## Sn₂GeSiO₈ in Cmm2, No. 35, -4.5% axial strain in the [001] direction
DFT-PBEsol results
volume per atom: 10 Å3/atom

## cubic SnTiO₃ in Pm3̄m, No. 221
PBE+U results
volume per atom: 12 Å3/atom

## HfZrTi₂O₈ in Pmm2, No. 25, shear strain of +3% between the [001] and [010] directions
hybrid DFT (HSE06) results
calculated band gap: 3.6 eV

## RuAsBr in P6̄m2, No. 187
rev-vdW-DF2 results
total magnetic moment per atom: 0.6 μB/atom

## GaAl₃N₄ in Pm, No. 6
DFT (r2SCAN) results
shortest Al–neighbor distance in the first coordination shell: 1.876 Å
maximum first-shell Al–neighbour separation r_max: 1.903 Å

## Ge₂BiSbTe₅ in Cm, No. 8
hybrid DFT (HSE06) results
remark: doubtful: the gap is so narrow that the bands may be crossed or inverted
calculated band gap: 0.1 eV

## MoSn₃S₈ in R3̄m, No. 166
DFT-PBEsol results
density of states within about 0.4 eV of the Fermi energy: 0.482 states/eV per atom

## HfZrTi₂Si₈ in Amm2, No. 38, +2% biaxial strain parallel to (001), zero out-of-plane strain
DFT (r2SCAN) results
density of states within about 0.4 eV of the Fermi energy: 0.265 states/eV per atom
strain energy E_s: 13.72 meV per atom
mean in-plane stress (negative in compression): 6.846 GPa